Calculated properties

formula	space group	case	functional	remark	result	expt.
ordered Zr0.5Ti1.5NbN3	P4/mmm	-	SCAN	-	density of states within about 0.4 eV of the Fermi level 0.425 states/eV per atom	-
chalcopyrite AgGaS2	I-42d	(110) surface, 4.0 Å film	HSE06@PBE	-	calculated band gap 3.63 eV	bulk AgGaS2 (I-42d): band gap 2.75 eV (298 K)
(010)-oriented beta-sodium aluminate surface	-	film thickness 10.6 Å	SCAN	doubtful: it includes the strain energy of another functional's geometry	surface energy 1.58 J/m2	-
MgZnSn2O6	R3	neutral Sn vacancy (site 1 of 2), 40-atom cell, from the pure elements	MACE-MPA-0+D3(BJ) (machine-learned potential)	-	defect formation energy 9.86 eV	-
cristobalite-type BAsO4	I-4	(100) surface, 6.9 Å film	PBE0@PBE	-	ionization energy 8.75 eV	-
(010)-oriented TaWMo3 surface	Cm	film thickness 6.7 Å	EAM (force field)	-	surface energy 2.24 J/m2	-
GeSi2N4	Pm	In substituting for Ge (site 2 of 2), 1 in 4	PBE	doubtful: it includes the strain energy of another functional's geometry	substitution energy 3.58 eV	-
AuCr2GaO4	C2/m	Rh dopant on a Cr site, with 12.5% rhodium and -1% equibiaxial strain parallel to (001) in the ordered crystal's frame	PBEsol	not the ground state	lattice constant a 12.50 Å; lattice constant b 2.898 Å; lattice constant c 5.083 Å; mean distance from the doped site to its 6 nearest neighbours 2.020 Å; change in volume per atom 0.482 %	-